DFT results

## the reaction Al(CH3CH(CH2)CH3)3Cl* → Al(CH3CH(CH2)CH3)3* + Cl* on Al/Rh-terminated RhAl(110)
r2SCAN+rVV10//rev-vdW-DF2 results
remark: this method puts whole depositions too far uphill
surface reaction energy ΔE, each adsorbate in its own cell: -0.46 eV

## surface decomposition of Ta(CH3)Cl2* to Ta(CH3)Cl* + Cl* on the Si termination of TaSi2(10-12)
rev-vdW-DF2 results
remark: this method puts whole depositions too far uphill; the surface itself rearranges
surface reaction energy ΔE, each adsorbate in its own cell: 0.00 eV

## clean p(2×2)-reconstructed Si(100) surface with buckled dimers, etch step CH3F(g) → CH3 (on 1 Si) + F (on 1 Si) (CH3F breaking its C-F bond), in-plane supercell area: 1.18 nm2
RPBE//r2SCAN+rVV10 results
remark: not checked against measurements; its electronic state is in doubt
reaction energy relative to the separated reactants, at the most favorable site found: -3.02 eV

## a-MoO3 with 4.1 OH/nm² (Mo native oxide model), reaction Hacac → acac* + H* (by O-H scission; Hacac = acetylacetone (enol)), 1.46 nm² periodic slab model
ωB97M-V//r2SCAN+rVV10 results
remark: not checked against measurements; one patch of a glass that a learned potential made; the product is barely a minimum
E(adsorbed products) − E(separated reactants): -0.60 eV

## reaction Co(Me-amd)* → Co(CH3NC(CH3)NCH2)* + H* on Co(0001), Me-amd: N,N'-dimethylacetamidinate
RPBE//rev-vdW-DF2 results
remark: this method puts whole depositions too far uphill
surface reaction energy ΔE, each adsorbate in its own cell: -0.41 eV

## reaction HfCp(NH)* → HfCpN* + H* on Hf/N-terminated HfN(100)
rev-vdW-DF2 results
remark: this method puts whole depositions too far uphill; the program warned about an electronic state
surface reaction energy ΔE, each adsorbate in its own cell: 0.54 eV

## H2O(ads) → OH(ads) + H(ads) on the Ru(0001) surface
rev-vdW-DF2 results
remark: not checked against measurements
surface reaction energy ΔE, each adsorbate in its own cell: -0.53 eV

## the reaction Ni(tmeda)Cl2* + H* → Ni(tmeda)Cl* + HCl* on Si-terminated NiSi2(111), tmeda: tetramethylethylenediamine
r2SCAN+rVV10//rev-vdW-DF2 results
remark: this method puts whole depositions too far uphill
surface reaction energy ΔE, each adsorbate in its own cell: 0.04 eV